{"compound": "SnWMoS6", "space_group": "Cm", "system": "sheet, 2 layers", "method": "HISS+SOC", "me* [m0]": 1.50}
{"compound": "cubic Ta3Ni", "space_group": "Pm-3n", "system": "Co(Ni) center, 1 in 8", "method": "r2SCAN", "DOS near EF (about ±0.4 eV) [states/eV per atom]": 0.931}
{"compound": "FrCuO", "space_group": "Cmcm", "system": "(100) surface, 6.1 Å film", "method": "r²SCAN+D4", "ionization potential [eV]": 1.82}
{"compound": "orthorhombic Sc7Ge2Te2", "space_group": "Imm2", "system": "neutral Te(Ge) center, 33-atom cell", "method": "HSEsol", "DOS near EF (about ±0.4 eV) [states/eV per atom]": 0.615}
{"compound": "In5Sn2Bi5", "space_group": "C2/m", "system": "Ge substituting for Bi (12-fold site), 1 in 15", "method": "BEEF-vdW", "DOS near EF (about ±0.4 eV) [states/eV per atom]": 0.524}
{"compound": "trigonal CaBi2O6(11-20) surface", "space_group": "P-31m", "system": "8.3 Å film", "method": "SCAN+rVV10", "theoretical band gap Eg [eV]": 1.19}
{"compound": "trigonal Hf4S4SeTe3", "space_group": "P3m1", "system": "Y(Hf) center (next to 3 S and 3 Se), 1 in 12", "method": "rVV10", "substitution energy E_sub [eV]": -0.73}
{"compound": "tetragonal Zr2MoCu", "space_group": "P4/mmm", "method": "MACE-MPA-0 (machine-learned potential)", "Hill-averaged shear modulus GH [GPa]": 44.31, "aggregate Young's modulus Y (VRH) [GPa]": 118.1, "c11 [GPa]": 202.4, "c12 [GPa]": 84.64, "c13 [GPa]": 81.35, "c33 [GPa]": 167.1}
{"compound": "orthorhombic Ti3MoRh", "space_group": "Cmcm", "method": "HSE06", "remark": "doubtful: it includes the strain energy of another functional's geometry", "ΔEf [eV/atom]": -0.49}
{"compound": "tetragonal Zr3GeO8", "space_group": "I-42m", "system": "Re(Zr) center (4-fold site), 1 in 12", "method": "PBEsol", "total spin magnetic moment of the cell [Bohr magnetons]": 1, "maximum spin magnetic moment on a single atom [Bohr magnetons]": 0.529}
{"compound": "tetragonal La2Ni4AlP3", "space_group": "P-4m2", "system": "Ga(Al) center, 1 in 4", "method": "PBEsol", "DOS near EF (about ±0.4 eV) [states/eV per atom]": 0.562}
{"compound": "orthorhombic Cd2Hg4Zn6Te3Se9", "space_group": "Fmm2", "method": "Stillinger-Weber (force field)", "compression modulus [GPa]": 60}
{"compound": "tetragonal YRh2Sn", "space_group": "P4/mmm", "system": "neutral Y(Sn) center, 32-atom cell, from the pure elements", "method": "PBEsol", "defect formation enthalpy ΔHf [eV]": -0.18}
{"compound": "cubic Zr7In", "space_group": "Fm-3m", "system": "neutral Va(Zr) center (next to 12 Zr), 32-atom cell, In-rich", "method": "PET-OMAD-S (machine-learned potential)", "defect formation enthalpy ΔHf [eV]": 1.39}
{"compound": "TaTe5", "space_group": "Cmcm", "system": "neutral Ta-on-Te antisite (2-fold site), 36-atom cell, Ta-rich", "method": "TM", "remark": "doubtful: it includes the strain energy of another functional's geometry", "defect formation enthalpy ΔHf [eV]": 1.60}
{"compound": "orthorhombic BaZnSn2(0 0 1) surface", "space_group": "Cmcm", "system": "9.5 Å film", "method": "mBEEF", "remark": "doubtful: it includes the strain energy of another functional's geometry", "surface energy per unit area [J m-2]": 0.56}
{"compound": "Ga3N2P", "space_group": "P3m1", "system": "(11-20) surface, 8.5 Å film", "method": "HSE12", "ionization potential [eV]": 5.44}
{"compound": "tetragonal CuAg2InTiSe4", "space_group": "P-42m", "method": "rMS-RPBEl", "remark": "doubtful: the cell and its end members may not have kept one structure", "alloy formation enthalpy from the P-43m parent compounds Ag3InTiSe4 and Cu3InTiSe4 [meV per atom]": -18.98}
{"compound": "orthorhombic In5Ge", "space_group": "Cmmm", "method": "HSE03", "theoretical band gap Eg [eV]": 0.00}
{"compound": "triclinic Nb2W2S5Se3", "space_group": "P1", "system": "P(Se) center (site 1 of 3), 1 in 6", "method": "rVV10", "substitution energy E_sub [eV]": 1.17}
{"compound": "tetragonal VPtGa(1 1 0) surface", "space_group": "I4mm", "system": "9.8 Å film", "method": "r2SCAN", "E_vac − EF [eV]": 4.50}
{"compound": "trigonal Al2B6N5P3", "space_group": "P3m1", "system": "Se(P) center (site 1 of 3), 8.33% Se", "method": "TM", "theoretical widest DOS gap near the Fermi level EF [eV]": 0.207, "theoretical gap between the highest occupied and lowest unoccupied levels [eV]": 0.000}
{"compound": "tetragonal Co3Pt(1 0 0) surface", "space_group": "I4/mmm", "system": "7.2 Å film", "method": "r2SCAN", "DOS near EF (about ±0.2 eV) [states/eV per atom]": 0.757, "spin polarization near the Fermi level [%]": -65.41, "maximum spin magnetic moment on a single atom [Bohr magnetons]": 2.112}
{"compound": "monoclinic Ca2HgBr6", "space_group": "C2/m", "system": "neutral Hg(Ca) center, 27-atom cell, from the pure elements", "method": "LDA", "remark": "doubtful: it includes the strain energy of another functional's geometry", "defect formation enthalpy ΔHf [eV]": 5.04}
{"compound": "hexagonal Hf3Zr7Ga3Sb3", "space_group": "P-62m", "system": "neutral Hf(Zr) center (15-fold site), 32-atom cell, from the pure elements", "method": "MACE-MPA-0 (machine-learned potential)", "defect formation enthalpy ΔHf [eV]": 0.22}
{"compound": "monoclinic Hf2Nb3TiC6(1 0 0) surface", "space_group": "C2/m", "system": "14.3 Å film", "method": "BEEF-vdW", "remark": "doubtful", "DOS near EF (about ±0.2 eV) [states/eV per atom]": 0.371}
{"compound": "tetragonal Cs2RuCl4Br2", "space_group": "I4/mmm", "method": "PBEsol", "DOS near EF (about ±0.4 eV) [states/eV per atom]": 0.459, "spin polarization near the Fermi level [%]": -89.92, "Hill-averaged shear modulus GH [GPa]": 6.21, "aggregate Young's modulus Y (VRH) [GPa]": 15.86, "c11 [GPa]": 22.69, "c12 [GPa]": 6.11}
{"compound": "triclinic Sr3In7Ga4", "space_group": "P-1", "method": "HSE06", "DOS near EF (about ±0.4 eV) [states/eV per atom]": 0.302}
{"compound": "Cd3Hg2S4Se", "space_group": "I-4m2", "method": "HISS", "me* [m0]": 0.13}
{"compound": "trigonal Ga2AlPAs2", "space_group": "P3m1", "system": "neutral Va(As) center (site 3 of 4), 48-atom cell", "method": "PBEsol", "remark": "doubtful: the moment doesn't fit the electron count, so bands are partly filled on this k-mesh", "theoretical gap between the highest occupied and lowest unoccupied levels [eV]": 0.000}
{"compound": "NbPd2Al", "space_group": "P4/mmm", "system": "Ge substituting for Al, 1 in 8", "method": "HSE12s", "remark": "doubtful: the average over energy may be far from the value at the Fermi level itself, and can even change the other way", "DOS near EF (about ±0.4 eV) [states/eV per atom]": 0.508}
{"compound": "tetragonal RhNiAl2", "space_group": "P4/mmm", "system": "neutral Al(Ni) center (next to 8 Al, 1 Ni and 5 Rh), 24-atom cell, from the pure elements", "method": "HSE06", "remark": "doubtful: it includes the strain energy of another functional's geometry", "defect formation enthalpy ΔHf [eV]": 1.70}